DFT results

Cd2Zn2Se3Te (space group Pm) / HSE (remark: doubtful: it includes the strain energy of another functional's geometry) / formation energy per atom: -0.75 eV atom⁻¹
Al8 Co4 Ir3 Rh1 (space group P4/mmm, No. 123) / r²SCAN (remark: doubtful) / density of states within about 0.4 eV of the Fermi energy: 0.237 states/eV per atom / spin polarization around the Fermi energy: 27.43 % / maximum local spin moment: 0.842 μB / alloy formation enthalpy from the P4/mmm parent compounds RhCoAl$_2$ and IrCoAl$_2$: -5.671 meV/atom
Cd1 Hg3 S4 (space group I$\bar{4}$2m, No. 121), substitutional copper impurity at the cadmium site, site fraction 1/4 / LDA / calculated energy gap between occupied and unoccupied states: 0.000 eV
YAg9Bi2 (space group P-1), neutral Ag-on-Bi antisite, 36-atom cell / r²SCAN / avg. 1NN radial relaxation around the defect (+ outward, − inward): -0.063 angstrom / displacement d$_{max}$ of the most displaced host atom: 0.194 angstrom